Calculated properties

NbRh₂Al, (110) film, about 8 Å thick, with Ga for the outermost Al; GGA-PBEsol; work function Φ: 4.56 eV
UMoC2 (space group Pnma), (010) surface, 7.9 Å film; SCAN+rVV10; work function Φ: 3.50 eV
NbMoSe₃Te (space group Pmn2₁), sheet, 1 layer; vdW-DF-cx (remark: doubtful); work function Φ: 5.52 eV
IrPdCuGa (space group F-43m), (110) surface, 4.2 Å film; BEEF-vdW; work function Φ: 5.11 eV
(100) Au₄Cu₄In surface (space group I4/m), 12.1 Å film; r²SCAN; work function Φ: 4.79 eV
PdNb₂Te₆, sheet; GGA-PBEsol; work function Φ: 4.64 eV
(001) MoAl₂ surface (space group Cmcm), 7.3 Å film; r2SCAN+D3(BJ); work function Φ: 4.29 eV
HfZrCN (space group P3m1), (11-20) surface, 8.0 Å film; GGA-PBEsol; work function Φ: 3.53 eV
Ba3Pd2Ga2 (space group Immm), (100) surface, 10.9 Å film; WC; work function Φ: 1.84 eV
FeCo3Pd3 (space group Imm2), (100) surface, 5.3 Å film; HSE; work function Φ: 4.24 eV
(110) Mn₂Zn₅ surface (space group C2/c), 8.6 Å film; HISS (remark: not the ground state); work function Φ: 4.22 eV
(110) RuNi₄Ga₅ surface (space group P4/mmm), 6.2 Å film; HSE; work function Φ: 4.81 eV
VCuAl, (001) film, about 8 Å thick; r²SCAN; work function Φ: 4.48 eV
(110) Hf₃ZnO surface (space group Cmcm), 9.6 Å film; r2SCAN+D3(BJ)-ATM; work function Φ: 3.71 eV
(10-10) AuSn₂Sb surface (space group R-3m), 4.8 Å film; HSE; work function Φ: 4.16 eV
TaOsSb, (110) film, about 13 Å thick (on the ordered crystal's own axes), with P for the outermost Sb; MGGAC; work function Φ: 4.19 eV